Simulation summary

compound & symmetry & case & functional & remark & result & lab value \\
\hline
Co$_{4}$Ni & #87 & u: 4.0, double counting: fixed, bands: pbesol, kelvin: 600 & PBEsol+DMFT at 600 K with U = 4 eV and a fixed double counting, paramagnetic & - & DMFT-calculated electronic gap of the paramagnet 0.0 eV; m*/m$_{band}$ (DMFT) 1.66; DMFT electronic specific heat coefficient per formula unit 51.4 mJ/(mol K²); largest screened local moment along one axis from paramagnetic DMFT 0.63 μ_B; largest instantaneous local magnetic moment along one axis from DMFT 1.59 μ_B & - \\
InSe & #12 & - & r2SCAN+rVV10 & - & theoretical band gap 1.64 eV & InSe (γ, R3m): band gap = 1.25 eV (single crystal, 298 K, PL peak energy, exfoliated multilayer flake about 20 nm thick, photoluminescence) \\
CrCu11 & P2/c & - & DFT-r2SCAN & - & maximum atomic magnetic moment μ$_{max}$ 2.79 μ_B; magnetic polarization J 0.00 T; unsigned degree of spin polarisation at E$_{F}$ 0.00 %; energy advantage of parallel spin alignment over the best alternative arrangement -532 meV per magnetic atom & - \\
GeSiSn$_{2}$ & #129 & - & DFT-r2SCAN & - & ρ 6.14 g/cm3; energy above the convex hull of competing phases 334 meV/atom; crystal binding energy relative to isolated atoms 3.43 eV/atom; DOS at the Fermi level 0.47 per eV per atom & - \\
AuHf$_{2}$V & #129 & - & DFT-r2SCAN & - & maximum atomic magnetic moment μ$_{max}$ 0.91 μ_B; magnetic polarization J 0.03 T; unsigned degree of spin polarisation at E$_{F}$ 11 %; energy advantage of parallel spin alignment over the best alternative arrangement -6 meV per magnetic atom & - \\
HgMgSe$_{2}$ & #31 & - & r2SCAN+rVV10 & - & net magnetization 0.00 μB per atom & - \\
Si2ON2 & Cmc21 & - & DFT-r2SCAN & - & net magnetization 0.00 μB per atom & - \\
Cu$_{12}$O$_{37}$Si$_{12}$ & #1 & - & r2SCAN+U & - & incompressibility 88 GPa & - \\
Cd$_{3}$HgTe$_{5}$Tl$_{2}$ & #8 & - & r2SCAN+rVV10, quasi-harmonic to first order & - & mean linear thermal expansion coefficient at 300 K from r2SCAN 10.6 ppm/K; linear thermal expansivity α averaged from 300 K to 1000 K using the r2SCAN meta-GGA 10.8 ppm/K; r2SCAN Grüneisen parameter γ at 300 K 0.94; r2SCAN thermal pressure coefficient at 300 K 1.12 MPa/K & - \\
CaGe$_{2}$Hf & #11 & - & DFT-r2SCAN & - & formation energy -0.69 eV/atom & - \\
Ta2NbFe4Al & P4/mmm & - & DFT-r2SCAN & - & ρ 10.60 g/cm3; energy above the convex hull of competing phases 90 meV/atom; crystal binding energy relative to isolated atoms 5.67 eV/atom; DOS at the Fermi level 0.53 per eV per atom & - \\
InMn$_{8}$Ti$_{7}$ & #221 & - & DFT-r2SCAN & - & ρ 6.12 g/cm3; crystal binding energy relative to isolated atoms 3.93 eV/atom; DOS at the Fermi level 1.27 per eV per atom & - \\
As$_{6}$Hf$_{3}$Mo & #26 & - & r2SCAN+rVV10 & - & formation energy -0.74 eV/atom & - \\
KBaLaTi2ReO9 & P4mm & - & r2SCAN+U & - & maximum atomic magnetic moment μ$_{max}$ 0.96 μ_B; magnetic polarization J 0.00 T; unsigned degree of spin polarisation at E$_{F}$ 0.00 %; energy advantage of parallel spin alignment over the best alternative arrangement -200 meV per magnetic atom & - \\
(010)-oriented H$_{3}$Tc$_{2}$W$_{2}$ surface & #55 & - & DFT-r2SCAN & - & surface energy σ 2.14 J/m^2 & - \\
As$_{2}$Li$_{2}$Mg & #127 & - & r2SCAN+rVV10 & - & ρ 3.32 g/cm3; energy above the convex hull of competing phases 177 meV/atom; crystal binding energy relative to isolated atoms 2.82 eV/atom; DOS at the Fermi level 0.14 per eV per atom & - \\
Co2PdZn2 & P4/mmm & - & DFT-r2SCAN & the magnetic order is undecided & net magnetization 0.00 μB per atom & - \\
CuSnO3 & P21/c & - & r2SCAN+rVV10 & - & ρ 6.70 g/cm3; energy above the convex hull of competing phases 43 meV/atom; crystal binding energy relative to isolated atoms 4.68 eV/atom & - \\
VAuSb & P4/nmm & - & r2SCAN+rVV10 & - & formation energy -0.19 eV/atom & - \\
Nb$_{2}$O$_{7}$Sn & #62 & - & r2SCAN+rVV10 & - & formation energy -2.62 eV/atom & - \\
AsGaO$_{6}$Ti & #14 & - & r2SCAN+rVV10 & - & net magnetization 0.00 μB per atom & - \\
Th5Ir2Pt2Cd & P2/m & - & DFT-r2SCAN & - & net magnetization 0.00 μB per atom & - \\
N$_{3}$O$_{6}$Rh & #148 & - & DFT-r2SCAN & - & ρ 2.88 g/cm3; energy above the convex hull of competing phases 65 meV/atom; crystal binding energy relative to isolated atoms 3.99 eV/atom & - \\
RbNdTa2O6 & R-3m & - & DFT-r2SCAN & 4f moments left out & net magnetization 0.00 μB per atom & - \\